First-principles data

formula & space group & method & atomic volume [Å^3/atom] \\
\hline
SrY4In5 & P4/mmm, #123 & DFT (PBEsol) & 26.6 \\
Hg2Zn3S4Se & I-4m2, #119 & Stillinger-Weber (force field) & 22.5 \\
MnPdP & P4/nmm & DFT (r2SCAN) & 13.3 \\
W4AlSe8 & F-43m, #216 & DFT (r2SCAN) & 20.6 \\
TiWAs2 & Pmc21, #26 & DFT (r2SCAN) & 16.7 \\
Ag4Cu2AsPSe8 & C2 & PET-OMat-S+D3(BJ) (machine-learned potential) & 23.3 \\
Y6PtZn5 & Cmmm, #65 & PET-MAD-S 1.6 (machine-learned potential) & 22.3 \\
Na2CaMgBr6 & R3, #146 & hybrid DFT (HSE06) & 29.4 \\